Computed values

formula; case; theory; remark; Co 2p3/2 BE shift from the substrate signal [eV]
CoSi2(111) without adsorbates, its outer trilayer consisting of one Co plane between two Si planes; "surface Co atom (bonded to 7 Si, and to C of the adsorbate; 1.2 Å below the adsorbate-free surface's top heavy atom) beside intact adsorbed W(CO)6, surface coverage 0.91 nm⁻²"; RPBE ΔSCF on r²SCAN+rVV10 geometries; "its lab check passed, but had no case like this; partly dissociated, with a bond stretched by over 18%; at best metastable, as a reacted form is lower"; 0.03
adsorbate-free Co(0001); "surface Co atom (bonded to 9 Co, and to Hf of the adsorbate; 0.1 Å below the adsorbate-free surface's top heavy atom) beside the adsorbed product of the step HfCl4 → HfCl3* + Cl*, surface coverage 1.19 nm⁻²"; PBEsol ΔSCF on r²SCAN+rVV10 geometries; "its lab check passed, but had no case like this; the product may have lower forms; about the mean of a spin-split line"; 0.05